First-principles data

When Y$_2$VB$_2$ [#136] is calculated with GGA-PBE, the largest local spin magnetic moment μ$_{spin}$ is 0.000 μB.

When alpha-bismuth iron oxide is calculated with r²SCAN (remark: not the ground state), the largest local spin magnetic moment μ$_{spin}$ is 4.128 μB. Experiment gives it an ordered moment of 3.75 μB (R3c, for Fe).